DFT results

Sn3Ge2SiN8 (C2/m), +1% uniaxial strain along [001] / DFT-PBEsol / unit-cell edge length a: 10.44 Å / b-axis length: 6.045 Å / c-axis length: 6.155 Å / density: 6.718 g/cc / ⟨d_NN⟩: 1.990 Å / shortest N nearest-neighbour distance: 1.943 Å